| formula | space group | case | method | remark | result |
|---|---|---|---|---|---|
| HfO2 | Pca2_1 | substitutional C impurity at the O site (C_O), on the O site with 4 Hf neighbours at a mean 2.18 Å, net spin 1 μB at charge -1 and 0 μB at charge -2 | r2SCAN | such barriers missed their lab check, and real ones can be far lower | classical capture barrier from the configuration-coordinate curves (electron capture at charge -1) 0.61 eV; Marcus capture barrier (electron capture at charge -1) 0.61 eV; Marcus capture barrier (hole capture at charge -2) 0.47 eV |
| AlN | - | substitutional Se impurity at the N site (Se_N), net spin 0 μB at charge +1 and 1 μB at charge 0 | HSE06 | from an extrapolated curve; such barriers missed their lab check, and real ones can be far lower | classical capture barrier from the configuration-coordinate curves (electron capture at charge +1) 0.15 eV; Marcus capture barrier (electron capture at charge +1) 0.16 eV |
| α-Al2O3 | - | substitutional Mn impurity at the Al site (Mn_Al), net spin 3 μB at charge +1 and 4 μB at charge 0 | r2SCAN | a lower electronic state was found; from an extrapolated curve; such barriers missed their lab check, and real ones can be far lower | classical capture barrier from the configuration-coordinate curves (electron capture at charge +1) 1.80 eV |
| beta-Ga2O3 | C2/m | Ir on Ga's site, on the Ga site with 6 O neighbours at a mean 2.00 Å, net spin 1 μB at charge +1 and 0 μB at charge 0 | HISS | such barriers missed their lab check, and real ones can be far lower | classical capture barrier from the configuration-coordinate curves (electron capture at charge +1) 0.85 eV; Marcus capture barrier (electron capture at charge +1) 0.85 eV |
| baddeleyite (ZrO2) | - | substitutional Ti impurity at the Zr site (Ti_Zr), net spin 0 μB at charge 0 and 1 μB at charge -1 | DD-r2SCAN | such barriers missed their lab check, and real ones can be far lower | classical capture barrier from the configuration-coordinate curves (electron capture at charge 0) 0.20 eV; Marcus capture barrier (electron capture at charge 0) 0.21 eV |
| beta-Si3N4 | P63/m | Si on N's site next to interstitial H, on the N site with 3 Si neighbours at a mean 1.74 Å, net spin 1 μB at charge -1 and 0 μB at charge -2, in a metastable form at charge -2 | DD-r2SCAN | one charge is never the lowest (negative U); the pair isn't bound at some charges; such barriers missed their lab check, and real ones can be far lower | classical capture barrier from the configuration-coordinate curves (electron capture at charge -1) 0.13 eV; Marcus capture barrier (electron capture at charge -1) 0.11 eV |
| diamond cubic Si | Fd-3m | Zn on Si's site next to interstitial O, net spin 1 μB at charge -1 and 0 μB at charge -2 | DD-r2SCAN | the pair isn't bound at some charges; one vibration describes it poorly; such barriers missed their lab check, and real ones can be far lower | classical capture barrier from the configuration-coordinate curves (electron capture at charge -1) 0.04 eV; Marcus capture barrier (electron capture at charge -1) 0.01 eV; Marcus capture barrier (hole capture at charge -2) 0.33 eV |
| 4H-SiC | - | substitutional Mg impurity at the Si site next to a substitutional Mg impurity at the Si site (Mg_Si–Mg_Si), on the quasi-cubic site of Si and the quasi-cubic site of Si, net spin 2 μB at charge -2 and 1 μB at charge -3 | r2SCAN | the spin is unsure; the pair isn't bound at some charges; such barriers missed their lab check, and real ones can be far lower | classical capture barrier from the configuration-coordinate curves (electron capture at charge -2) 1.73 eV; Marcus capture barrier (electron capture at charge -2) 2.38 eV; Marcus capture barrier (hole capture at charge -3) 1.70 eV |
| hexagonal La2O3 | P-3m1 | C on O's site, net spin 1 μB at charge +3 and 2 μB at charge +2, in a metastable form at charge +2 | HSE06 | one charge is never the lowest (negative U); a lower electronic state was found; the carrier changes its orbital on the way; from an extrapolated curve; such barriers missed their lab check, and real ones can be far lower | classical capture barrier from the configuration-coordinate curves (electron capture at charge +3) 0.00 eV |
| rutile TiO2 | P4_2/mnm | substitutional Tc impurity at the Ti site (Tc_Ti), net spin 1 μB at charge +2 and 2 μB at charge +1 | HISS | depends on the cell's size; from an extrapolated curve; such barriers missed their lab check, and real ones can be far lower | classical capture barrier from the configuration-coordinate curves (electron capture at charge +2) 0.72 eV |